Simulation summary

FrBr2 (C2/m); LAK; CBM effective mass: 1.06 m_0
InZnY2 (#225); HSE06; mean atomic volume: 24.9 A^3/atom
TiW2S5Te (#8); r²SCAN+D3(BJ); mean Ti-site bond distance (CN = 6): 2.480 Å
CsIrSe2 (P-3m1); optB86b-vdW; lowest optical-branch frequency at the BZ center (negative for an imaginary mode): 54.57 cm^-1
TaNiSi (F-43m), +1% biaxial strain in the (001) plane; MACE-MPA-0 (machine-learned potential) (remark: without LO-TO splitting); highest Γ-point phonon frequency: 309 cm^-1
NaRbS (#129), +1% uniaxial strain along [001]; PBEsol; lowest optical-branch frequency at the BZ center (negative for an imaginary mode): 65.25 cm^-1; mean phonon thermal conductivity κph at a temperature of 300 K: 1.477 W/mK; phonon thermal conductivity perpendicular to the c-axis at room temperature: 1.608 W/mK; c-axis lattice thermal conductivity at room temperature: 1.214 W/mK; average κL at room temperature (isotopically pure): 1.480 W/mK
NbRhO4 (#109); r2SCAN; mean atomic volume: 11.2 A^3/atom
NiBiTe (Pmn21); SevenNet-0 (machine-learned potential); formation energy per atom: -0.17 eV atom⁻¹
Ru2LuP2 (#139); PBEsol; lowest optical-branch frequency at the BZ center (negative for an imaginary mode): 98.59 cm^-1
InGaTe3 (Cmc21); PBEsol+D3(BJ); formation energy per atom: -0.20 eV atom⁻¹
Ge5SSe3Te (#160), +1% biaxial strain in the (0001) plane; HSEsol; calculated bandgap: 0.60 eV
Cu4FeS4 (#121), at 3 GPa; r2SCAN; net spin moment: 0.44 μ_B/atom
ScLiSe2 (#166); AM05; formation energy per atom: -1.67 eV atom⁻¹
H5NI2 (#44); vdW-DF3-opt1; bulk modulus: 13 GPa
Ra2SrSeS2 (C2/c); PET-MAD-S 1.6+D3(BJ) (machine-learned potential); formation energy per atom: -2.34 eV atom⁻¹
Ni4Ag (R-3m), on the lattice of Pd4Ag; PBEsol; average nearest-neighbor distance: 2.566 Å; mean Ni-site bond distance (CN = 12): 2.722 Å
TiO2(B) (C2/m), +0.5% uniaxial strain along [001]; GFN1-xTB (tight binding); strain energy Es: 0.170 meV per atom; uniaxial stress σ (positive in tension): 0.972 GPa
Sc2CF2 (#166), +2.25% biaxial strain in the (0001) plane; LDA; calculated lowest direct band-gap energy E_dir: 1.452 eV
Pb2SnSiO8 (#12); PET-OMAD-S (machine-learned potential); mean atomic volume: 11.9 A^3/atom
AlB3Sb3As (#8); r2SCAN; excess enthalpy over a mechanical mixture of Cm AlB3As4 and Cm AlB3Sb4: 17.62 meV per atom
Sn2Cd2PAs3 (#5); PET-OMat-S+D3(BJ) (machine-learned potential); bulk modulus: 53 GPa
γ-tellurium dioxide, -1.2% uniaxial strain along [100]; r2SCAN; total (electronic + ionic) dielectric constant: 15.5; vs measured: unstrained TeO2 (P41212): static permittivity 23.44 (single crystal)
LiNaTe (#131); SCAN+rVV10; harmonic average of the effective mass of holes over crystal directions: 0.624 m_0
Nd2CuO4-type PdLa2O4; PBEsol+SOC; near-Fermi-level density of states (DOS, window half-width ≈ 0.2 eV): 0.459 states/eV per atom